r2SCAN run on hexagonal ZrP in P63/mmc finished: bulk modulus K = 142 GPa
r2SCAN run on Ca3Al2O6 in I4/mmm finished: bulk modulus K = 150 GPa
r2SCAN run on ScIr₂Si₂ in #139 finished: bulk modulus K = 201 GPa
r2SCAN run on TmPtGe₂ in #71 finished: bulk modulus K = 127 GPa
PBEsol run on L12 Pt3Pb in Pm-3m finished: bulk modulus K = 204 GPa
r2SCAN run on Ni₇PdSi₈ in #2 finished: bulk modulus K = 178 GPa
r2SCAN run on Hf₃CAs in #63 finished: bulk modulus K = 171 GPa
r2SCAN run on silver aluminum disulfide in #156 finished: bulk modulus K = 84 GPa
r2SCAN run on Ca₂YSe₃ in #164 finished: bulk modulus K = 62 GPa
r2SCAN run on Ga₃O₃(AsO₄) in #160 finished: bulk modulus K = 160 GPa
r2SCAN run on Li6Sr5 in Cmmm finished: bulk modulus K = 13 GPa
r2SCAN+U run on Sr₂GdCu₃O₇ in #47 finished: bulk modulus K = 136 GPa